[DFT-r2SCAN] KNbCl3 (space group No. 194): highest magnetic moment on any atom = 1.46 μB, saturation magnetization = 0.00 T
[DFT-r2SCAN] MgTiS2 (space group No. 166): highest magnetic moment on any atom = 1.29 μB, saturation magnetization = 0.00 T, FM stabilisation energy against the most favourable competing order = -119 meV per magnetic atom